Simulation summary

r2SCAN run on Ca2B2O5 (P212121) finished: conduction-band density-of-states effective mass = 0.55 m₀, conduction-band effective DOS at 300 K = 1e+19 cm⁻³, energy difference between the first and second conduction bands = 0.14 eV, effective mass (holes) = 8.6 m₀, valence band DOS mass = 9.2 m₀, N_v at 300 K = 7e+20 cm⁻³
r²SCAN+rVV10 run on anti-Ruddlesden-Popper Sr4P2O finished: conduction-band density-of-states effective mass = 0.36 m₀, conduction-band effective DOS at 300 K = 5.5e+18 cm⁻³, energy difference between the first and second conduction bands = 0.76 eV, effective mass (holes) = 1.2 m₀, valence band DOS mass = 2.2 m₀, N_v at 300 K = 8.2e+19 cm⁻³
r²SCAN+U run on Tl2MoF5 (C2/c) finished: conduction-band density-of-states effective mass = 0.94 m₀, conduction-band effective DOS at 300 K = 2.3e+19 cm⁻³, ΔE to next CB (same spin) = 0.38 eV, effective mass (holes) = 10 m₀, valence band DOS mass = 14 m₀, N_v at 300 K = 1.4e+21 cm⁻³
r2SCAN run on CrFeRuSi (F-43m) finished: conduction-band density-of-states effective mass = 10 m₀, conduction-band effective DOS at 300 K = 8.4e+20 cm⁻³, ΔE to next CB (same spin) = 0.09 eV, effective mass (holes) = 0.63 m₀, valence band DOS mass = 0.78 m₀, N_v at 300 K = 1.7e+19 cm⁻³
r2SCAN run on half-Heusler ZrNiGe (F-43m) finished: conduction-band density-of-states effective mass = 2.1 m₀, conduction-band effective DOS at 300 K = 7.7e+19 cm⁻³, energy difference between the first and second conduction bands = 1.54 eV, effective mass (holes) = 0.85 m₀, valence band DOS mass = 3.1 m₀, N_v at 300 K = 1.4e+20 cm⁻³
r²SCAN+rVV10 run on C7H5O2Cl (P21) finished: conduction-band density-of-states effective mass = 6.8 m₀, conduction-band effective DOS at 300 K = 4.5e+20 cm⁻³, energy difference between the first and second conduction bands = 0.00 eV, effective mass (holes) = 12 m₀, valence band DOS mass = 17 m₀, N_v at 300 K = 1.8e+21 cm⁻³
r2SCAN run on Sr2GaTaO6 (C2/m) finished: conduction-band density-of-states effective mass = 2.4 m₀, conduction-band effective DOS at 300 K = 9.2e+19 cm⁻³, energy difference between the first and second conduction bands = 0.00 eV, effective mass (holes) = 1.9 m₀, valence band DOS mass = 5.2 m₀, N_v at 300 K = 2.9e+20 cm⁻³
r²SCAN+rVV10 run on Tl2HgCl3F (Immm) finished: conduction-band density-of-states effective mass = 0.56 m₀, conduction-band effective DOS at 300 K = 1.1e+19 cm⁻³, energy difference between the first and second conduction bands = 2.82 eV, effective mass (holes) = 0.64 m₀, valence band DOS mass = 1.7 m₀, N_v at 300 K = 5.5e+19 cm⁻³
r2SCAN run on LaGdZr2O7 (Imma) finished: conduction-band density-of-states effective mass = 0.93 m₀, conduction-band effective DOS at 300 K = 2.2e+19 cm⁻³, ΔE to next CB (same spin) = 0.33 eV, effective mass (holes) = 2.0 m₀, valence band DOS mass = 4.7 m₀, N_v at 300 K = 2.6e+20 cm⁻³
r²SCAN+U run on TlMo(AsO4)2 (P-1) finished: conduction-band density-of-states effective mass = 2.3 m₀, conduction-band effective DOS at 300 K = 8.6e+19 cm⁻³, ΔE to next CB (same spin) = 0.51 eV, energy distance to the bottom of the conduction band of opposite spin = 0.55 eV, effective mass (holes) = 4.6 m₀, valence band DOS mass = 6.5 m₀
r2SCAN run on NASICON Na4Zr2Si3O12 finished: conduction-band density-of-states effective mass = 0.56 m₀, conduction-band effective DOS at 300 K = 1.1e+19 cm⁻³, energy difference between the first and second conduction bands = 0.07 eV, effective mass (holes) = 2.2 m₀, valence band DOS mass = 2.5 m₀, N_v at 300 K = 9.9e+19 cm⁻³
r2SCAN run on Cm(OH)2Br (P21/m) finished: conduction-band density-of-states effective mass = 26 m₀, conduction-band effective DOS at 300 K = 3.3e+21 cm⁻³, ΔE to next CB (same spin) = 0.00 eV, effective mass (holes) = 2.0 m₀, valence band DOS mass = 3.6 m₀, N_v at 300 K = 1.7e+20 cm⁻³
r²SCAN+rVV10 run on NaInI2 (R3m) finished: conduction-band density-of-states effective mass = 3.2 m₀, conduction-band effective DOS at 300 K = 1.4e+20 cm⁻³, energy difference between the first and second conduction bands = 1.34 eV, effective mass (holes) = 0.80 m₀, valence band DOS mass = 1.3 m₀, N_v at 300 K = 3.6e+19 cm⁻³
r²SCAN+U+rVV10 run on FeBr3 (P1) finished: conduction-band density-of-states effective mass = 8.8 m₀, conduction-band effective DOS at 300 K = 6.5e+20 cm⁻³, ΔE to next CB (same spin) = 0.03 eV, effective mass (holes) = 2.6 m₀, valence band DOS mass = 5.8 m₀, N_v at 300 K = 3.5e+20 cm⁻³
r2SCAN run on BaCu2HfS4 (I222) finished: conduction-band density-of-states effective mass = 1.9 m₀, conduction-band effective DOS at 300 K = 6.3e+19 cm⁻³, energy difference between the first and second conduction bands = 0.33 eV, effective mass (holes) = 0.70 m₀, valence band DOS mass = 0.76 m₀, N_v at 300 K = 1.7e+19 cm⁻³
r2SCAN run on Cu4HfS4 (I-42m) finished: conduction-band density-of-states effective mass = 1.0 m₀, conduction-band effective DOS at 300 K = 2.5e+19 cm⁻³, energy difference between the first and second conduction bands = 0.32 eV, effective mass (holes) = 2.3 m₀, valence band DOS mass = 6.4 m₀, N_v at 300 K = 4e+20 cm⁻³
r2SCAN run on Ba4YCuW2O12 (P4/mmm) finished: conduction-band density-of-states effective mass = 1.6 m₀, conduction-band effective DOS at 300 K = 4.9e+19 cm⁻³, energy difference between the first and second conduction bands = 0.70 eV, effective mass (holes) = 1.7 m₀, valence band DOS mass = 5.0 m₀, N_v at 300 K = 2.8e+20 cm⁻³
r2SCAN run on LiTl(BF4)2 (R-3) finished: conduction-band density-of-states effective mass = 1.1 m₀, conduction-band effective DOS at 300 K = 2.7e+19 cm⁻³, energy difference between the first and second conduction bands = 1.70 eV, effective mass (holes) = 6.0 m₀, valence band DOS mass = 15 m₀, N_v at 300 K = 1.4e+21 cm⁻³
r²SCAN+rVV10 run on NaHfVSe4 (Cm) finished: conduction-band density-of-states effective mass = 1.8 m₀, conduction-band effective DOS at 300 K = 6.3e+19 cm⁻³, ΔE to next CB (same spin) = 0.60 eV, effective mass (holes) = 0.44 m₀, valence band DOS mass = 1.7 m₀, N_v at 300 K = 5.6e+19 cm⁻³
r2SCAN run on TlEuMo2O8 (P4/nnc) finished: conduction-band density-of-states effective mass = 2.9 m₀, conduction-band effective DOS at 300 K = 1.3e+20 cm⁻³, ΔE to next CB (same spin) = 0.03 eV, energy distance to the bottom of the conduction band of opposite spin = 3.27 eV, effective mass (holes) = 3.5 m₀, valence band DOS mass = 4.2 m₀
r2SCAN run on Zn4P6N12Se (I-43m) finished: conduction-band density-of-states effective mass = 0.80 m₀, conduction-band effective DOS at 300 K = 1.8e+19 cm⁻³, energy difference between the first and second conduction bands = 0.30 eV, effective mass (holes) = 3.4 m₀, valence band DOS mass = 10 m₀, N_v at 300 K = 8.4e+20 cm⁻³
r2SCAN run on SrLaMgTaO6 (Pc) finished: conduction-band density-of-states effective mass = 2.2 m₀, conduction-band effective DOS at 300 K = 8e+19 cm⁻³, energy difference between the first and second conduction bands = 0.13 eV, effective mass (holes) = 6.8 m₀, valence band DOS mass = 13 m₀, N_v at 300 K = 1.2e+21 cm⁻³
r2SCAN run on CaBi2O6 (P-31m) finished: conduction-band density-of-states effective mass = 0.38 m₀, conduction-band effective DOS at 300 K = 6e+18 cm⁻³, energy difference between the first and second conduction bands = 2.21 eV, effective mass (holes) = 5.0 m₀, valence band DOS mass = 9.3 m₀, N_v at 300 K = 7.1e+20 cm⁻³
r²SCAN+U+rVV10 run on Mg2MnI6 (P-31m) finished: conduction-band density-of-states effective mass = 2.0 m₀, conduction-band effective DOS at 300 K = 6.9e+19 cm⁻³, ΔE to next CB (same spin) = 0.12 eV, effective mass (holes) = 2.7 m₀, valence band DOS mass = 6.8 m₀, N_v at 300 K = 4.4e+20 cm⁻³
r²SCAN+U run on Ni2O(SO4) (C2/m) finished: conduction-band density-of-states effective mass = 14 m₀, conduction-band effective DOS at 300 K = 1.2e+21 cm⁻³, ΔE to next CB (same spin) = 0.01 eV, effective mass (holes) = 2.4 m₀, valence band DOS mass = 3.2 m₀, N_v at 300 K = 1.5e+20 cm⁻³
r2SCAN run on Ca2SnO4 (Pccn) finished: conduction-band density-of-states effective mass = 0.43 m₀, conduction-band effective DOS at 300 K = 7.1e+18 cm⁻³, energy difference between the first and second conduction bands = 0.54 eV, effective mass (holes) = 4.9 m₀, valence band DOS mass = 13 m₀, N_v at 300 K = 1.2e+21 cm⁻³
r²SCAN+rVV10 run on CsHgBr (Fmmm) finished: conduction-band density-of-states effective mass = 0.72 m₀, conduction-band effective DOS at 300 K = 1.5e+19 cm⁻³, energy difference between the first and second conduction bands = 0.21 eV, effective mass (holes) = 0.41 m₀, valence band DOS mass = 0.74 m₀, N_v at 300 K = 1.6e+19 cm⁻³
r²SCAN+rVV10 run on RbPb3Br7 (C2/m) finished: conduction-band density-of-states effective mass = 0.93 m₀, conduction-band effective DOS at 300 K = 2.2e+19 cm⁻³, energy difference between the first and second conduction bands = 0.68 eV, effective mass (holes) = 1.2 m₀, valence band DOS mass = 3.4 m₀, N_v at 300 K = 1.6e+20 cm⁻³
r²SCAN+U run on PbCrSbO6 (P-31c) finished: conduction-band density-of-states effective mass = 0.25 m₀, conduction-band effective DOS at 300 K = 3.1e+18 cm⁻³, ΔE to next CB (same spin) = 1.23 eV, effective mass (holes) = 5.5 m₀, valence band DOS mass = 5.8 m₀, N_v at 300 K = 3.5e+20 cm⁻³
r2SCAN run on LiP4N7 (Pmn21) finished: conduction-band density-of-states effective mass = 5.9 m₀, conduction-band effective DOS at 300 K = 3.6e+20 cm⁻³, energy difference between the first and second conduction bands = 0.00 eV, effective mass (holes) = 3.7 m₀, valence band DOS mass = 7.2 m₀, N_v at 300 K = 4.8e+20 cm⁻³
r2SCAN run on YSF (Pnma) finished: conduction-band density-of-states effective mass = 6.6 m₀, conduction-band effective DOS at 300 K = 4.3e+20 cm⁻³, energy difference between the first and second conduction bands = 0.00 eV, effective mass (holes) = 1.0 m₀, valence band DOS mass = 2.6 m₀, N_v at 300 K = 1e+20 cm⁻³
r²SCAN+rVV10 run on C14H22N2Sn (Cmcm) finished: conduction-band density-of-states effective mass = 4.0 m₀, conduction-band effective DOS at 300 K = 2e+20 cm⁻³, energy difference between the first and second conduction bands = 0.00 eV, effective mass (holes) = 1.3 m₀, valence band DOS mass = 1.8 m₀, N_v at 300 K = 6e+19 cm⁻³